DFT results

Crystal & Space group & Case & Method & Remark & Result & lab value \\
\hline
Mo3S4Se2 & Cm & +3% biaxial strain in the (001) plane & GFN1-xTB (tight binding) & doubtful: it relaxed to a cell whose proportions differ from the given one's by over 8% & volume 18.9 Å³ per atom & - \\
PbCdSe$_{2}$ & C2/m, monoclinic & - & PET-MAD-S 1.6 (machine-learned potential) & without LO-TO splitting & highest zone-center phonon 156 cm⁻¹ & - \\
ZrHf$_{4}$Co & P4/mmm, tetragonal & +2.4% strain along the [001] axis, no transverse cell relaxation & SevenNet-l3i5 (machine-learned potential) & - & energy relative to the unstrained cell 4.870 meV/atom; uniaxial stress, positive in tension 3.068 GPa & - \\
Sn5SSe3Te & I4mm & at 1.5 GPa & DFT (PBEsol) & - & volume 26.2 Å³ per atom & - \\
Pb$_{6}$S$_{3}$SeTe$_{2}$ & Cm, monoclinic & - & r2SCANh & - & theoretical smallest direct gap 1.429 eV & - \\
Sn$_{5}$STe$_{4}$ & Imm2, orthorhombic & (100) biaxial strain, ε = +3% & DFT (PBEsol) & - & energy relative to the unstrained cell 13.05 meV/atom; mean in-plane stress, positive in tension 2.169 GPa & - \\
Sc$_{2}$TaC$_{2}$ & C2/c, monoclinic & (001) biaxial strain, ε = -2% & HISS+SOC & - & volume 13.9 Å³ per atom & - \\
NaClF$_{6}$ & R$\bar{3}$, rhombohedral & - & HSE06+BSE & - & binding energy of the lowest direct exciton 2.296 eV; energy of the lowest bright exciton 2.691 eV; onset of strong absorption (10 per μm) 2.596 eV & - \\
LaFe2Ga & P63/mmc & on the lattice of LaFe2Si & DFT (PBEsol) & - & magnetic moment 0.40 μB per atom & - \\
Sr$_{2}$HfNiO$_{6}$ & P4/mmm, tetragonal & (110) biaxial strain, ε = -0.75% & DFT-LDA & - & spin polarisation near the Fermi level -15.38 %; largest spin moment on one atom 0.106 μB & - \\
ZnBr3 & C2 & on the lattice of CdBr3 & vdW-DF2 & doubtful: it relaxed to a cell whose proportions differ from the given one's by over 8% & electron effective mass 2.41 electron masses & - \\
AgSeO₃ & #11 & - & PBEsol+D3(BJ) & doubtful & hole mass (harmonic mean over directions) 2.458 m_e & - \\
As$_{2}$S$_{2}$Se & R3m, rhombohedral & - & v2-sregTM & - & theoretical smallest direct gap 0.699 eV & - \\
RbTlIn$_{2}$Cl$_{4}$ & P2/m, monoclinic & - & DFT-LDA & doubtful & electron effective mass 0.37 electron masses & - \\
Cu2CdSnSe3Te & Cm & - & PET-OMAD-S (machine-learned potential) & - & volume 25.3 Å³ per atom & - \\
LuPt$_{2}$Ni & P4/mmm, tetragonal & - & WC & - & density of states within about 0.2 eV of the Fermi level 0.771 states/eV per atom; mean Fermi velocity 3.032 10⁵ m/s; spin polarisation near the Fermi level -37.51 %; largest spin moment on one atom 0.365 μB & - \\
rock-salt ZnTe & Fm-3m & - & DFT (r2SCAN) & - & density of states within about 0.2 eV of the Fermi level 0.466 states/eV per atom; mean Fermi velocity 6.197 10⁵ m/s; shear modulus (Hill average) 27.04 GPa; Young's modulus (Hill average) 70.77 GPa; elastic constant C11 103.7 GPa; elastic constant C12 40.74 GPa & ZnTe (F-43m): shear modulus 23.5 GPa, Young's modulus 61.1 GPa \\
Ti$_{2}$CoPd & P4/mmm, tetragonal & - & PBEsol+DMFT & - & largest lasting moment of a d shell in the paramagnet 0.322 μB; largest instantaneous moment of a d shell 1.651 μB; mass enhancement of the quasiparticles 1.378 & - \\
CrPd$_{2}$ & P2$_{1}$/m, monoclinic & - & DFT (r2SCAN) & - & density of states within about 0.4 eV of the Fermi level 0.963 states/eV per atom; largest spin moment on one atom 3.392 μB & - \\
Mn$_{2}$FeCo$_{4}$Ni$_{5}$ & Pmm2, orthorhombic & (001) biaxial strain, ε = +3% & DFT (PBEsol) & - & lattice constant a 3.592 Å; lattice constant b 3.618 Å; lattice constant c 9.978 Å; density 8.901 g/cm³; mean distance to the nearest neighbour 2.437 Å; shortest distance from Ni to its first shell of neighbours 2.433 Å & - \\
Cu$_{6}$SiGe & Pmm2, orthorhombic & - & optB88-vdW & - & density of states within about 0.2 eV of the Fermi level 0.266 states/eV per atom & - \\
MgY$_{2}$Ag & I$\bar{4}$m2, tetragonal & - & PET-OMAD-S (machine-learned potential) & - & transverse speed of sound in a polycrystal 2.034 km/s; elastic Debye temperature 232.7 K & - \\
Hg$_{2}$Zn$_{6}$S$_{7}$Se & P3m1, trigonal & - & WC & - & hole mass (harmonic mean over directions) 0.471 m_e & - \\
Ta$_{8}$Pt & I4/mmm, tetragonal & - & DFT (r2SCAN) & - & density 17.21 g/cm³; mean distance to the nearest neighbour 2.833 Å; lattice constant a 9.678 Å; lattice constant c 3.383 Å; mean distance from the Ta site to its 14 nearest neighbours 3.028 Å & - \\
RbLiSe & P4/nmm, tetragonal & +2.4% [100] uniaxial strain & PET-OMat-S+D3(BJ) (machine-learned potential) & - & energy relative to the unstrained cell 1.678 meV/atom; uniaxial stress, positive in tension 0.882 GPa & - \\
MnPtNiGa & F$\bar{4}$3m, cubic & at a pressure of 4 GPa & DFT (PBEsol) & - & density of states within about 0.2 eV of the Fermi level 0.611 states/eV per atom; mean Fermi velocity 4.680 10⁵ m/s; spin polarisation near the Fermi level -28.91 %; largest spin moment on one atom 3.471 μB & - \\
Co3PdPt2 & Amm2 & - & EAM (force field) & - & shear modulus (Hill average) 49.14 GPa; Young's modulus (Hill average) 137.2 GPa; Poisson's ratio (Hill average) 0.395; longitudinal speed of sound in a polycrystal 4.411 km/s; transverse speed of sound in a polycrystal 1.835 km/s; elastic Debye temperature 264.4 K & - \\
La$_{4}$MoSbSe$_{2}$ & P2/m, monoclinic & - & DFT (r2SCAN) & - & formation energy -1.17 eV per atom & - \\
TaAg$_{3}$ & P4/nmm, tetragonal & - & DFT (r2SCAN) & - & density 12.04 g/cm³; mean distance to the nearest neighbour 2.836 Å; lattice constant a 2.836 Å; lattice constant c 17.31 Å; mean distance from the Ta site to its 12 nearest neighbours 2.939 Å & - \\
TaHgCu & P4/nmm, tetragonal & keeping the TaAgCu lattice & DFT (r2SCAN) & - & mean distance to the nearest neighbour 2.708 Å; mean distance from the Hg site to its 12 nearest neighbours 2.891 Å & - \\
Fe$_{4}$ZnGa$_{3}$ & R$\bar{3}$m, rhombohedral & -2.4% [1$\bar{1}$00] uniaxial strain & HISS & - & magnetic moment 1.29 μB per atom & - \\
TmZnSn & P63/mmc & - & DFT (PBEsol) & - & density of states within about 0.2 eV of the Fermi level 2.926 states/eV per atom; spin polarisation near the Fermi level -90.05 %; largest spin moment on one atom 1.272 μB & - \\